DFT results

Calculations on Ti₄AlC₂Se [P6̄m2] with r²SCAN yield a colour CIELAB (L*) of 73, a colour CIELAB (a*) of 0.00, a colour CIELAB (b*) of 4 and a colour CIELAB (C*) of 4.
Calculations on TbRhIn5 [P4/mmm] with r²SCAN yield a colour CIELAB (L*) of 81, a colour CIELAB (a*) of 0.00, a colour CIELAB (b*) of -1 and a colour CIELAB (C*) of 1.
With r²SCAN, we obtain for YMnCoSi₂ [I4̄m2] a colour CIELAB (L*) of 73, a colour CIELAB (a*) of 1, a colour CIELAB (b*) of 0.00 and a colour CIELAB (C*) of 1.
With r²SCAN, we obtain for ordered TiNiCuIn₀.₅Al₀.₅ [P4̄m2] a colour CIELAB (L*) of 72, a colour CIELAB (a*) of -2, a colour CIELAB (b*) of 1 and a colour CIELAB (C*) of 3.
Calculations on Y₄Ir₃Au [P4/mmm] with r²SCAN yield a colour CIELAB (L*) of 72, a colour CIELAB (a*) of 7, a colour CIELAB (b*) of 8 and a colour CIELAB (C*) of 11.
With r²SCAN+rVV10, we obtain for Zr₂CBi₂ [R3̄m] a colour CIELAB (L*) of 80, a colour CIELAB (a*) of -1, a colour CIELAB (b*) of 4 and a colour CIELAB (C*) of 4.
Calculations on Ti4WPd3 [P4/mmm] with r²SCAN yield a colour CIELAB (L*) of 78, a colour CIELAB (a*) of 0.00, a colour CIELAB (b*) of 8 and a colour CIELAB (C*) of 8.
With r²SCAN, we obtain for CsCl-type YbPd a colour CIELAB (L*) of 84, a colour CIELAB (a*) of 0.00, a colour CIELAB (b*) of 16 and a colour CIELAB (C*) of 16.
With r²SCAN, we obtain for Ta3Pt4 [I4/mmm] a colour CIELAB (L*) of 76, a colour CIELAB (a*) of -2, a colour CIELAB (b*) of -5 and a colour CIELAB (C*) of 6.
With r²SCAN+rVV10, we obtain for Ac₂Rh [R3̄m] a colour CIELAB (L*) of 75, a colour CIELAB (a*) of 6, a colour CIELAB (b*) of -3 and a colour CIELAB (C*) of 7.
Calculations on fcc In with r²SCAN yield a colour CIELAB (L*) of 96, a colour CIELAB (a*) of 0.00, a colour CIELAB (b*) of -1 and a colour CIELAB (C*) of 1.
Calculations on D019 Fe3Ga [P63/mmc] with r²SCAN yield a colour CIELAB (L*) of 81, a colour CIELAB (a*) of -1, a colour CIELAB (b*) of 3 and a colour CIELAB (C*) of 3.
Calculations on BaPtAl₂ [R3̄m] with r²SCAN yield a colour CIELAB (L*) of 75, a colour CIELAB (a*) of -3, a colour CIELAB (b*) of 16 and a colour CIELAB (C*) of 16.
With r²SCAN, we obtain for SrCa₂Ge₆ [P6/mmm] a colour CIELAB (L*) of 76, a colour CIELAB (a*) of -2, a colour CIELAB (b*) of -2 and a colour CIELAB (C*) of 2.
With r²SCAN, we obtain for Ba₂Zn₄In₃Sn [P4̄m2] a colour CIELAB (L*) of 79, a colour CIELAB (a*) of 2, a colour CIELAB (b*) of -1 and a colour CIELAB (C*) of 3.
Calculations on Zr2RuIn [P2/m] with r²SCAN yield a colour CIELAB (L*) of 79, a colour CIELAB (a*) of 1, a colour CIELAB (b*) of 3 and a colour CIELAB (C*) of 4.
With r²SCAN, we obtain for Ti₄ZnGaC₂ [P6̄m2] a colour CIELAB (L*) of 72, a colour CIELAB (a*) of 0.00, a colour CIELAB (b*) of -4 and a colour CIELAB (C*) of 4.
With r²SCAN, we obtain for Ti₄CoNi [P4/mmm] a colour CIELAB (L*) of 80, a colour CIELAB (a*) of -2, a colour CIELAB (b*) of 5 and a colour CIELAB (C*) of 5.
With r²SCAN, we obtain for MnAl₅ [P6̄2m] a colour CIELAB (L*) of 88, a colour CIELAB (a*) of 1, a colour CIELAB (b*) of 1 and a colour CIELAB (C*) of 1.
Calculations on TiMoGe4 [Cmmm] with r²SCAN yield a colour CIELAB (L*) of 78, a colour CIELAB (a*) of 1, a colour CIELAB (b*) of 1 and a colour CIELAB (C*) of 1.
With r²SCAN, we obtain for LaPd3O4 [Pm-3n] a colour CIELAB (L*) of 63, a colour CIELAB (a*) of -1, a colour CIELAB (b*) of -4 and a colour CIELAB (C*) of 4.
Calculations on YScS [P3m1] with r²SCAN yield a colour CIELAB (L*) of 70, a colour CIELAB (a*) of -1, a colour CIELAB (b*) of 2 and a colour CIELAB (C*) of 2.
With r²SCAN, we obtain for Zr₅Rh₄Zn [P4/mmm] a colour CIELAB (L*) of 77, a colour CIELAB (a*) of 3, a colour CIELAB (b*) of 14 and a colour CIELAB (C*) of 15.
With r²SCAN, we obtain for TmRhSn [P6̄2m] a colour CIELAB (L*) of 74, a colour CIELAB (a*) of -3, a colour CIELAB (b*) of -1 and a colour CIELAB (C*) of 3.
Calculations on Y3Mg3Cu2Au [P-62m] with r²SCAN yield a colour CIELAB (L*) of 85, a colour CIELAB (a*) of -5, a colour CIELAB (b*) of 12 and a colour CIELAB (C*) of 13.
With r²SCAN, we obtain for ThCr2Si2-type LaPd₂As₂ a colour CIELAB (L*) of 75, a colour CIELAB (a*) of -1, a colour CIELAB (b*) of 2 and a colour CIELAB (C*) of 3.
With r²SCAN, we obtain for CsPdH₃ [P6₃/mmc] a colour CIELAB (L*) of 69, a colour CIELAB (a*) of 0.00, a colour CIELAB (b*) of 0.00 and a colour CIELAB (C*) of 0.00.
Calculations on CaMg₂Zn [Cmcm] with r²SCAN yield a colour CIELAB (L*) of 90, a colour CIELAB (a*) of -2, a colour CIELAB (b*) of -2 and a colour CIELAB (C*) of 3.
Calculations on Ba₂Pd₆AlSn [C2/m] with r²SCAN yield a colour CIELAB (L*) of 77, a colour CIELAB (a*) of -1, a colour CIELAB (b*) of -2 and a colour CIELAB (C*) of 2.
With r²SCAN, we obtain for Pd₂AgSn₈ [C2/m] a colour CIELAB (L*) of 87, a colour CIELAB (a*) of 1, a colour CIELAB (b*) of 1 and a colour CIELAB (C*) of 1.
With r²SCAN, we obtain for InHfS₂ [R3m] a colour CIELAB (L*) of 53, a colour CIELAB (a*) of 33, a colour CIELAB (b*) of -23 and a colour CIELAB (C*) of 40.
Calculations on Sr₂LaGaO [P4/mmm] with r²SCAN+rVV10 yield a colour CIELAB (L*) of 74, a colour CIELAB (a*) of 1, a colour CIELAB (b*) of 4 and a colour CIELAB (C*) of 4.